Calculated properties

According to r2SCAN meta-GGA, the MgY2Si2 (201) surface in P4/mbm, tetragonal (terminated by Si over Y) has a vertical relaxation of surface silicon (negative towards the centre of the slab) of -0.05 Å.

According to r2SCAN meta-GGA, the CaCN2 (100) surface in Pnma, orthorhombic (terminated by N over C) has a vertical relaxation of surface nitrogen (negative towards the centre of the slab) of -0.13 Å.

At the r2SCAN+rVV10 level, the GeTe2 (101) surface in I-42d, tetragonal (terminated by half a plane of Te over Te and Ge) shows a vertical relaxation of surface tellurium (negative towards the centre of the slab) of -0.25 Å.

At the r2SCAN+rVV10 level, the C6H3Li2N3O7 (101) surface in P21, monoclinic (terminated by O over Li and OH) shows a vertical relaxation of surface oxygen (negative towards the centre of the slab) of 0.11 Å.

At the r2SCAN meta-GGA level, the BiMg5Y6 (011) surface in Immm, orthorhombic (terminated by half a plane of Bi over Y) shows a vertical relaxation of surface bismuth (negative towards the centre of the slab) of -0.33 Å.

According to r2SCAN meta-GGA, the MoYB4 (010) surface in Pbam, orthorhombic (terminated by B over B and Y) has a vertical relaxation of surface boron (negative towards the centre of the slab) of -0.18 Å.

According to r2SCAN+U, the melilite-type CoCa2Si2O7 (100) surface (terminated by O over Ca) has a vertical relaxation of surface oxygen (negative towards the centre of the slab) of -0.28 Å.

According to r2SCAN+U, the WInO4 (11-1) surface in P21/c, monoclinic (terminated by O over O and In2W2O4) has a vertical relaxation of surface oxygen (negative towards the centre of the slab) of 0.07 Å.

At the r2SCAN meta-GGA level, the In5MgY6 (100) surface in Cmmm, orthorhombic (terminated by In5MgY6 over In5MgY6) shows a vertical relaxation of surface yttrium (negative towards the centre of the slab) of 0.08 Å and a vertical relaxation of surface magnesium (negative towards the centre of the slab) of 0.20 Å.

According to r2SCAN+rVV10, the C21H13CdNO4 (1-10) surface in P-1, triclinic (terminated by O (out of O2H) over 2 H, CH, OH (out of O2H) and H) has a vertical relaxation of surface oxygen (negative towards the centre of the slab) of -0.47 Å.

According to r2SCAN meta-GGA, the (0001) surface of Y5Ir3 in P63/mcm (ending in half a plane of Y over Y3Ir3) has a vertical relaxation of surface yttrium (negative towards the centre of the slab) of 0.01 Å.

According to r2SCAN meta-GGA, the (0001) surface of NiAs-type CrSb in P63/mmc (ending in half a plane of Cr over Sb) has a vertical relaxation of surface chromium (negative towards the centre of the slab) of -0.20 Å.

According to r2SCAN+rVV10, the (100) surface of Ba3Ag4Bi4 in Immm (ending in Ba3Ag4Bi4 over Ba3Ag4Bi4) has a vertical relaxation of surface barium (negative towards the centre of the slab) of -0.05 Å and a vertical relaxation of surface silver (negative towards the centre of the slab) of -0.31 Å.

According to r2SCAN meta-GGA, the (10-14) surface of NaYbS2 in R-3m (ending in S over NaYb) has a vertical relaxation of surface sulfur (negative towards the centre of the slab) of 0.04 Å.

According to r2SCAN+U, the Fe2GdBaO5 (201) surface in Pmma, orthorhombic (terminated by half a plane of Ba over 2 O) has a vertical relaxation of surface barium (negative towards the centre of the slab) of -0.25 Å.

At the r2SCAN meta-GGA level, the CuPdBa6 (10-10) surface in P-31c, trigonal (terminated by Ba4Cu over Ba4Pd2) shows a vertical relaxation of surface barium (negative towards the centre of the slab) of -0.01 Å and a vertical relaxation of surface copper (negative towards the centre of the slab) of -0.14 Å.

At the r2SCAN meta-GGA level, the IrScGe (101) surface in Pnma, orthorhombic (terminated by ScGe over Sc) shows a vertical relaxation of surface scandium (negative towards the centre of the slab) of -0.21 Å and a vertical relaxation of surface germanium (negative towards the centre of the slab) of 0.03 Å.

At the r2SCAN meta-GGA level, the (100) surface of NdSF in P4/nmm (ending in NdSF over NdSF) shows a vertical relaxation of surface neodymium (negative towards the centre of the slab) of -0.06 Å, a vertical relaxation of surface sulfur (negative towards the centre of the slab) of 0.03 Å and a vertical relaxation of surface fluorine (negative towards the centre of the slab) of 0.96 Å.

At the r2SCAN meta-GGA level, the TiAsTe (011) surface in Immm, orthorhombic (terminated by Te over As) shows a vertical relaxation of surface tellurium (negative towards the centre of the slab) of 0.37 Å.

According to r2SCAN meta-GGA, the (100) surface of V6O13 in C2/m (ending in half a plane of O over O and V) has a vertical relaxation of surface oxygen (negative towards the centre of the slab) of 0.25 Å.

According to r2SCAN meta-GGA, the GaTh2 (211) surface in I4/mcm, tetragonal (terminated by Ga over Th) has a vertical relaxation of surface gallium (negative towards the centre of the slab) of -0.14 Å.

According to r2SCAN meta-GGA, the V3Te4 (001) surface in C2/m, monoclinic (terminated by Te over VTe) has a vertical relaxation of surface tellurium (negative towards the centre of the slab) of 0.08 Å.

According to r2SCAN meta-GGA, the (111) surface of Ba2HoRuO6 in Fm-3m (ending in half a plane of Ho over BaO3) has a vertical relaxation of surface holmium (negative towards the centre of the slab) of -0.21 Å.

At the r2SCAN meta-GGA level, the Pt3Ta (010) surface in Pmmn, orthorhombic (terminated by half a plane of Pt over TaPt) shows a vertical relaxation of surface platinum (negative towards the centre of the slab) of -0.18 Å.